{"formula": "(013)-oriented TiCuGe surface", "sg": "Pnma", "xc": "r2SCAN", "surface energy σ [J m-2]": 1.74}
{"formula": "Ni9Co2O12", "sg": "C2/m", "case": "(11-2) surface", "xc": "r2SCAN+U", "surface energy σ [J m-2]": 1.72}
{"formula": "(213̄0)-oriented 2H-AlP surface", "xc": "r2SCAN+rVV10", "surface energy σ [J m-2]": 1.08}
{"formula": "(103)-oriented FePd surface", "sg": "P4/mmm", "xc": "r2SCAN", "surface energy σ [J m-2]": 1.84}
{"formula": "(301)-oriented Hf₂WSi₂ surface", "sg": "P4/mbm", "xc": "r2SCAN", "surface energy σ [J m-2]": 2.52}
{"formula": "Na4Sn3GeP4", "sg": "P3m1", "case": "(10-11) surface", "xc": "r2SCAN+rVV10", "remark": "may be polar", "surface energy σ [J m-2]": 0.78}
{"formula": "(010)-oriented NbMoTe₃I surface", "sg": "Pmmn", "xc": "r2SCAN+rVV10", "surface energy σ [J m-2]": 0.19}
{"formula": "(101̄4)-oriented O3-NaScO₂ surface", "xc": "r2SCAN", "surface energy σ [J m-2]": 0.88}